Calculated properties

r²SCAN predicts that BaSrZrSnO6 (P4/nmm) has a ρ_calc of 6.241 g/cm³, a ⟨d_NN⟩ of 2.221 Å, a lattice parameter a of 5.846 Å and a lattice parameter c of 8.266 Å.

GGA-PBEsol predicts that ScPb2NbO6 (P4/mmm) (remark: doubtful) has a m_e* of 0.43 m_0.